DFT results

[r2SCAN meta-GGA] low-density a-InGaZnO₄ model with ρ = 4.75 g·cm⁻³, Ga atom (neighbours O at 1.85, 1.90, 2.03 and 2.18 Å; H at 1.55 Å; nearest metal In at 2.87 Å; 1.55 Å from the defect) at interstitial H (charge -1; as H on metal; nearest metals Ga at 1.6 Å, In at 2.6 Å, Zn at 2.7 Å, In at 3.4 Å and Ga at 3.6 Å) (remark: such values missed their lab check; a learned potential made the glass; usually not the lowest form at this charge): gallium-71 quadrupolar coupling C_Q = -35.4 MHz, EFG tensor asymmetry = 0.23
[B2GP-PLYP-D3(BJ)//ωB97X-D3(BJ)] the gas-phase dissociative electron attachment e⁻ + SiF2Cl2 → SiF2Cl⁻ + Cl (remark: not checked against measurements): minimum energy thermochemically required for the reaction at 0 K = 2.28 eV